Computed values

amorphous InGaZnO4 of low density (4.75 g/cm³), O atom (neighbours Zn at 1.99 Å (which has 3 O), Zn at 2.05 Å (3 O), In at 2.16 Å (5 O), In at 2.17 Å (5 O); 2.8 Å from the defect) at an O vacancy (charge 0; the missing O was bonded to 1 In and 3 Zn; nearest metals Zn at 1.6 Å, In at 1.6 Å, Zn at 2.3 Å, Zn at 3.0 Å and Zn at 3.1 Å), 1 eV broadening, energy scale calibrated to ZnO's measured peak
functional: r2SCAN with half a core hole
remark: not checked against measurements; a learned potential made the glass; includes a lasting rearrangement of the glass
O K-edge absorption cross section at the 1st of 3 peaks: 0.95 Mb
σ_peak (O K-edge, 2nd of 3 peaks): 1.28 Mb
photoabsorption cross-section σ at the 3rd of 3 O K-edge peaks: 0.71 Mb